Simulation summary

Compound  Symmetry  Case  Theory  Remark  Result
an extra Mg atom in porous organosilicate glass (SiCOH) with two methyl groups to three Si  -  charge 0, mean over cells' lowest sites  r²SCAN+rVV10 on r²SCAN geometries  not checked against measurements; the glass is a bond-switching model  solution energy with bulk magnesium as the reference state 0.94 eV; insertion energy relative to an isolated Mg atom -0.87 eV
NiSi  Pnma  Mn_Ni, element-rich limits at μi = μi(pure element) or where a vacancy formation energy reaches zero, other compounds neglected  r²SCAN  not checked against measurements  Mn impurity formation energy in the Ni-rich limit, referenced to bulk Mn 0.66 eV; Mn impurity formation energy in the Si-rich limit, referenced to bulk Mn -0.29 eV
MoSi2  I4/mmm  interstitial Zn  RPBE on r²SCAN geometries  not checked against measurements; may not be converged with the cell's size  impurity formation energy of Zn with μ_Zn = E_bulk(Zn) 4.69 eV
a-Si:H with C_H = 10 at.% (simulation cell: H12Si108)  -  one N2 molecule, energetically preferred site in one glass model, centered 2.61 Å from the nearest atom of the unperturbed network, closest approach N–H at 2.57 Å  r²SCAN on r²SCAN+rVV10 geometries  not checked against measurements; a learned potential made the glass; for the intact gas, which may also react with the glass  E_sol (vs. free gas, < 0 if bound) 0.00 eV
magnesium interstitial in hydrogenated silicon nitride glass (SiN:H), 20 at.% hydrogen  -  q = +2 e, Fermi level in mid-gap, arithmetic mean over the global-minimum sites of the cells  PBEsol on r²SCAN geometries  not checked against measurements; the glass is a bond-switching model; the guest binds to a flaw of the glass in some cells  solution energy with bulk magnesium as the reference state 0.13 eV; insertion energy relative to an isolated Mg atom -1.58 eV
interstitial In atom in OSG (SiCOH) with two methyl groups per three Si atoms  -  q = +2 e, Fermi level in mid-gap, arithmetic mean over the global-minimum sites of the cells  r²SCAN  not checked against measurements; the glass is a bond-switching model  solution energy with bulk indium as the reference state 4.48 eV; insertion energy relative to an isolated In atom 2.08 eV
an extra La atom in amorphous silicon oxycarbide with 9% C and no H  -  charge 0, mean over cells' lowest sites  HSE06 on r²SCAN geometries  not checked against measurements; the glass is a bond-switching model  insertion energy relative to an isolated La atom -4.41 eV
hydrogenated a-SiC containing 42 atom % H (Si40C44H60 supercell)  -  one HCl molecule, most stable site in a single supercell, center 2.93 Å from the nearest unperturbed host atom, shortest guest–host distance d(H–H) = 1.77 Å  r²SCAN on r²SCAN+rVV10 geometries  not checked against measurements; the glass is a bond-switching model; for the intact gas, which may also react with the glass  E_sol (vs. free gas, < 0 if bound) -0.25 eV